r²SCAN predicts that amorphous Zr63Hf20La17 oxide (remark: a learned potential made the glass) has a static dielectric constant of 24.0.

r²SCAN gives amorphous As27Ge13Se52Te8 (remark: a learned potential made the glass) a static dielectric constant of 10.7.

r2SCAN+rVV10 predicts that amorphous Si0.95N0.05 (ρ = 2.297 g/cm³) (remark: a learned potential made the glass) has a Young's modulus of 118 GPa, a mean bond length of 2.320 Å, a formation energy of 0.183 eV/atom and a pressure of -1.0 GPa.

r²SCAN gives amorphous Ta55Al45 oxide (remark: a learned potential made the glass) a static dielectric constant of 12.3.

r2SCAN+D3 predicts that amorphous As15Ga6Se68.7Te10.3 (remark: a learned potential made the glass) has a formation energy of -0.0498 eV/atom.

r²SCAN gives amorphous Al50La31Ti19 oxide (remark: a learned potential made the glass) a static dielectric constant of 15.5.

r2SCAN with HSE06's shift predicts that amorphous Ge30Ga25Te45 (remark: a learned potential made the glass) has a refractive index at 1550 nm of 4.064.

r2SCAN with HSE06's shift gives amorphous Hf78Al17Sr5 oxynitride with 29% N (remark: a learned potential made the glass) a calculated Tauc gap of 3.87 eV and a refractive index at 633 nm of 2.232.

r²SCAN predicts that amorphous Hf56Sc44 oxide (remark: a learned potential made the glass) has a static dielectric constant of 18.9.

r2SCAN with HSE06's shift gives amorphous Si0.53Al0.47OxNy (N/(N+O) = 0.39) (remark: a learned potential made the glass) a calculated Tauc gap of 5.23 eV and a refractive index at 633 nm of 1.786.

r2SCAN with HSE06's shift predicts that amorphous Sn57Mg24In11Ga8 oxide (remark: a learned potential made the glass) has a refractive index at 633 nm of 2.006.

r²SCAN gives amorphous Al2O3-SiO2-La2O3-Y2O3 (37.4 mol% SiO2, 12.2 mol% La2O3 and 9.8 mol% Y2O3, balance Al2O3) (remark: a learned potential made the glass) a formation energy of -3.264 eV/atom.

r2SCAN with HSE06's shift gives amorphous Ta2O5-TiO2-ZrO2 (34.7 mol% TiO2 and 26.4 mol% ZrO2, balance Ta2O5) (remark: a learned potential made the glass) a calculated Tauc gap of 4.39 eV and a refractive index at 633 nm of 2.190.

r2SCAN with HSE06's shift predicts that amorphous Ge28As25Se47 (remark: a learned potential made the glass) has a refractive index at 1550 nm of 2.976.

r²SCAN predicts that amorphous Si88N7C5 at 2.356 g/cm³ (remark: a learned potential made the glass) has a static dielectric constant of 15.0.

r2SCAN with HSE06's shift predicts that amorphous Al70Ca30 oxide (remark: a learned potential made the glass) has a calculated Tauc gap of 5.41 eV and a refractive index at 633 nm of 1.690.